Simulation summary

Calculations on a Zn atom (bonded to 4 O at 1.92 to 2.19 Å) in InGaZnO4 in a low-density amorphous state at 5.53 g/cm³ (sample 8, generated by quenching, no defect introduced) with DFT-r2SCAN (remark: such values missed their lab check; a learned potential made the glass) yield a ⁶⁷Zn quadrupolar coupling constant C_Q of 45.2 MHz and an EFG asymmetry parameter η of 0.46.
With HSE06 on r2SCAN geometries, we obtain for a Zn atom (bonded to 4 O; 3.92 Å from the defect) at an O vacancy (charge +2; the missing O was bonded to 4 Zn; nearest metals Zn at 1.9 Å, Zn at 2.3 Å, Zn at 2.3 Å, Zn at 2.6 Å and Zn at 3.1 Å) in In-Zn-O in the amorphous phase (In:Zn at. ratio 1:5) (remark: such values missed their lab check; a learned potential made the glass; the sign means little, as η is near 1) a ⁶⁷Zn quadrupolar coupling constant C_Q of -19.7 MHz.
With DFT-r2SCAN, we obtain for a Zn atom (bonded to 3 O; to 4 O without the defect; 2.52 Å from the defect) at an O vacancy (charge +2; the missing O was bonded to 4 Zn; nearest metals Zn at 2.4 Å, Zn at 2.5 Å, Zn at 2.6 Å, Zn at 2.6 Å and Zn at 3.3 Å) in amorphous In-Zn oxide (In:Zn = 1:3) (remark: such values missed their lab check; a learned potential made the glass; includes a lasting rearrangement of the glass) a ⁶⁷Zn quadrupolar coupling constant C_Q of 53.8 MHz and an EFG asymmetry parameter η of 0.08.
With HSE06 on r2SCAN geometries, we obtain for a Zn atom (bonded to 4 O and 1 H; to 5 O without the defect; 1.85 Å from the defect) at interstitial H (charge -1; as H on metal; nearest metals Ga at 1.8 Å, Zn at 1.9 Å, In at 2.0 Å, Ga at 3.3 Å and Zn at 3.7 Å) in amorphous In-Ga-Zn oxide (In:Ga:Zn = 2:2:1) (remark: such values missed their lab check; a learned potential made the glass; usually not the lowest form at this charge) a ⁶⁷Zn quadrupolar coupling constant C_Q of 21.9 MHz.
With DFT-r2SCAN, we obtain for a Zn atom (bonded to 4 O; 3.45 Å from the defect) at interstitial H (charge -1; as a hydroxyl; nearest metals Ga at 2.4 Å, In at 2.7 Å, In at 2.8 Å, Ga at 3.1 Å and Zn at 3.4 Å) in amorphous In-Ga-Zn-O (In:Ga:Zn = 1:3:2) (remark: such values missed their lab check; a learned potential made the glass; metals trap two of the electrons, and in HSE06 such forms are almost never as stable as charge +1) a ⁶⁷Zn quadrupolar coupling constant C_Q of 17.1 MHz and an EFG asymmetry parameter η of 0.45.
With DFT-r2SCAN, we obtain for a Zn atom (bonded to 4 O; 3.59 Å from the defect) at an O vacancy holding two H (charge 0; as two H on metals; the missing O was bonded to 1 Ga and 3 Zn; nearest metals Zn at 2.0 Å, Zn at 2.1 Å, Ga at 2.6 Å, Zn at 2.8 Å and Zn at 3.3 Å) in amorphous In-Ga-Zn-O (In:Ga:Zn = 1:3:6) (remark: such values missed their lab check; a learned potential made the glass) a ⁶⁷Zn quadrupolar coupling constant C_Q of 26.4 MHz and an EFG asymmetry parameter η of 0.51.
Calculations on a Zn atom (bonded to 4 O; 3.88 Å from the defect) at interstitial H (charge +1; as a hydroxyl; nearest metals Zn at 2.5 Å, Zn at 2.5 Å, Zn at 2.5 Å, Zn at 2.9 Å and Ga at 2.9 Å) in amorphous Ga-Zn oxide (Ga:Zn = 1:2) with HSE06 on r2SCAN geometries (remark: such values missed their lab check; a learned potential made the glass) yield a ⁶⁷Zn quadrupolar coupling constant C_Q of 37.2 MHz.
Calculations on a Zn atom (bonded to 4 O; 3.31 Å from the defect) at interstitial H (charge -1; as H on metal; nearest metals In at 1.8 Å, In at 2.5 Å, In at 2.9 Å, Zn at 3.3 Å and Zn at 3.5 Å) in amorphous In-Ga-Zn-O (In:Ga:Zn = 4:1:1) with DFT-r2SCAN (remark: such values missed their lab check; a learned potential made the glass; usually not the lowest form at this charge; includes a lasting rearrangement of the glass) yield a ⁶⁷Zn quadrupolar coupling constant C_Q of 32.4 MHz and an EFG asymmetry parameter η of 0.06.
With LAK on r2SCAN geometries, we obtain for a Zn atom (bonded to 3 O and 1 H; to 4 O without the defect; 1.86 Å from the defect) at an O vacancy holding one H (charge +1; as H on metal; the missing O was bonded to 1 In, 1 Ga and 1 Zn; nearest metals Ga at 1.8 Å, Zn at 2.0 Å, In at 2.5 Å, Zn at 3.3 Å and In at 3.8 Å) in amorphous In-Ga-Zn-O (In:Ga:Zn = 5:1:6) (remark: such values missed their lab check; a learned potential made the glass) a ⁶⁷Zn quadrupolar coupling constant C_Q of 25.2 MHz.
With DFT-r2SCAN, we obtain for a Zn atom (bonded to 4 O; 3.23 Å from the defect) at an O vacancy holding one H (charge -1; as H on metal; the missing O was bonded to 1 Ga and 2 Zn; nearest metals Ga at 1.9 Å, Zn at 2.0 Å, Zn at 2.5 Å, Zn at 3.5 Å and Zn at 3.6 Å) in amorphous In-Ga-Zn oxide (In:Ga:Zn = 1:1:4) (remark: such values missed their lab check; a learned potential made the glass; metals trap two of the electrons, and in HSE06 such forms are almost never as stable as charge +1; includes a lasting rearrangement of the glass) a ⁶⁷Zn quadrupolar coupling constant C_Q of 13.7 MHz and an EFG asymmetry parameter η of 0.83.
With HSE06 on r2SCAN geometries, we obtain for a Zn atom (bonded to 5 O; 3.34 Å from the defect) at an O vacancy holding one H (charge -1; as H on metal; the missing O was bonded to 2 In and 2 Zn; nearest metals Zn at 1.9 Å, Zn at 2.0 Å, In at 2.2 Å, In at 2.4 Å and Zn at 3.3 Å) in In-Zn-O in the amorphous phase (In:Zn at. ratio 1:2) (remark: such values missed their lab check; a learned potential made the glass; it may ionize in a larger cell; metals trap two of the electrons, and in HSE06 such forms are almost never as stable as charge +1; the sign means little, as η is near 1) a ⁶⁷Zn quadrupolar coupling constant C_Q of 18.1 MHz.
With DFT-r2SCAN, we obtain for a Zn atom (bonded to 4 O at 1.90 to 2.14 Å) in amorphous In-Ga-Zn-O (In:Ga:Zn = 1:2:1) (sample 3, generated by quenching, no defect introduced) (remark: such values missed their lab check; a learned potential made the glass; the sign means little, as η is near 1) a ⁶⁷Zn quadrupolar coupling constant C_Q of -24.7 MHz and an EFG asymmetry parameter η of 0.91.
With LAK on r2SCAN geometries, we obtain for a Zn atom (bonded to 5 O; to 4 O without the defect; 4.00 Å from the defect) at an O vacancy holding one H (charge -1; as H on metal; the missing O was bonded to 1 In, 1 Ga and 2 Zn; nearest metals In at 1.7 Å, In at 2.1 Å, Zn at 2.2 Å, Ga at 2.7 Å and Zn at 3.2 Å) in amorphous In-Ga-Zn-O (In:Ga:Zn = 1:1:2) (remark: such values missed their lab check; a learned potential made the glass; metals trap two of the electrons, and in HSE06 such forms are almost never as stable as charge +1; includes a lasting rearrangement of the glass) a ⁶⁷Zn quadrupolar coupling constant C_Q of 34.4 MHz.
Calculations on a Zn atom (bonded to 4 O at 1.93 to 2.16 Å) in amorphous In-Ga-Zn-O (In:Ga:Zn = 2:1:1) (sample 7, generated by quenching, no defect introduced) with HSE06 on r2SCAN geometries (remark: such values missed their lab check; a learned potential made the glass) yield a ⁶⁷Zn quadrupolar coupling constant C_Q of 24.8 MHz.
Calculations on a Zn atom (bonded to 4 O; 3.71 Å from the defect) at an O vacancy holding two H (charge +2; as one H on metal and a hydroxyl; the missing O was bonded to 3 In and 1 Ga; nearest metals Ga at 1.7 Å, In at 2.3 Å, In at 2.6 Å, In at 2.9 Å and In at 3.3 Å) in amorphous In-Ga-Zn-O (In:Ga:Zn = 3:1:1) with LAK on r2SCAN geometries (remark: such values missed their lab check; a learned potential made the glass) yield a ⁶⁷Zn quadrupolar coupling constant C_Q of 36.4 MHz.
Calculations on a Zn atom (bonded to 4 O; to 5 O without the defect; 3.92 Å from the defect) at interstitial H (charge -1; as a hydroxyl; nearest metals In at 2.5 Å, In at 2.8 Å, In at 2.8 Å, In at 3.1 Å and In at 3.4 Å) in In-Zn-O in the amorphous phase (In:Zn at. ratio 2:1) with LAK on r2SCAN geometries (remark: such values missed their lab check; a learned potential made the glass; metals trap two of the electrons, and in HSE06 such forms are almost never as stable as charge +1; includes a lasting rearrangement of the glass) yield a ⁶⁷Zn quadrupolar coupling constant C_Q of 26.8 MHz.
With LAK on r2SCAN geometries, we obtain for a Zn atom (bonded to 4 O; 2.43 Å from the defect) at interstitial H (charge -1; as a hydroxyl; nearest metals Zn at 2.4 Å, Zn at 2.4 Å, Zn at 2.6 Å, In at 2.9 Å and In at 3.0 Å) in amorphous In-Ga-Zn-O (In:Ga:Zn = 2:1:2) (remark: such values missed their lab check; a learned potential made the glass; it may ionize in a larger cell; metals trap two of the electrons, and in HSE06 such forms are almost never as stable as charge +1; includes a lasting rearrangement of the glass) a ⁶⁷Zn quadrupolar coupling constant C_Q of -24.3 MHz.